WSn3Se8 (space group P2/m) was studied in rev-vdW-DF2, where its W-site bond length averaged over the 6 nearest neighbours equals 2.569 Å. Hf<sub>2</sub>WS<sub>2</sub>Se<sub>4</sub> (space group Cm) was studied in rev-vdW-DF2, where its W-site bond length averaged over the 6 nearest neighbours equals 2.525 Å. W<sub>3</sub>Se<sub>5</sub>Te (space group Cm) was studied in rev-vdW-DF2, where its W-site bond length averaged over the 6 nearest neighbours equals 2.579 Å. AgWP<sub>2</sub>S<sub>6</sub> (space group P2/c) was studied in r²SCAN+rVV10, where its W-site bond length averaged over the 6 nearest neighbours equals 2.455 Å.